Computed values

According to r2SCAN+rVV10, the reaction Se-Se + H2O → Se-OH + H-Se of one molecule with one Se-Se bond in amorphous As2Se3 (at one 2.36 Å bond picked for a low transition state, with the attacked Se bonded to 1 Se and 1 As, and the leaving Se to 1 Se and 1 As at an angle of 99° to the bond, with the molecule beside it, before it reacts) (remark: a learned potential made the glass) has a Bader charge on the attacked Se atom of -0.17 e, a Bader charge q(Se) of the leaving atom of -0.18 e, a Bader charge on the O atom of the molecule of -1.27 e and a partial charge (Bader) on the transferred H of 0.61 e.